Simulation summary

Task: estimate the r²SCAN result for a Zn atom (neighbours O at 1.86, 1.92 and 2.14 Å; H at 1.70 Å; nearest metal In at 2.97 Å; 1.7 Å from the defect) at an O vacancy holding one H (charge +1; as H on metal; the missing O was bonded to 1 In and 3 Zn; nearest metals Zn at 1.8 Å, Zn at 2.0 Å, In at 2.2 Å, Zn at 2.6 Å and Ga at 3.3 Å) in glassy InGaZnO₄ (remark: not checked against measurements; a learned potential made the glass; without the cell's charged background, about 0.2 eV higher per unit of positive charge; with the core hole its sign may differ).
Answer: initial-state Zn 1s core-level shift (CLS) from the mean Zn binding energy in the defect-free film 0.67 eV and Zn 1s binding energy shift in the initial-state approximation, relative to the same atom without the defect 1.10 eV